Calculated properties

Q: What does r²SCAN+rVV10 give for the band of the antisymmetric deformation of CH3 bonded to N (mixed with the antisymmetric deformation of CH3 bonded to C; 6 modes per cell) at the reacting site after the step N-H* + Hf(NEtMe)4 → N-Hf(NEtMe)3* + HNEtMe on α-cristobalite SiO2(101) with 4.9 NH2 per nm² (1.6 nm² cell) (remark: one of several forms of this termination; the product may have lower forms)?
A: The relative contribution of the named vibration to the band is 69 %.

Task: estimate the r²SCAN+rVV10 result for the band of the scissor of SiH2 bonded to Ge and Si (one mode per cell) at the reacting site after the step Si2H6(g) → Si2H5* + H* (at the two atoms of one dimer (bare Si and bare Ge)) on Si(001)-(2×1):H surface (termination intact outside the sites involved) (supercell cross-section 2.4 nm²) (remark: the product may have lower forms).
Answer: relative contribution of the named vibration to the band 79 %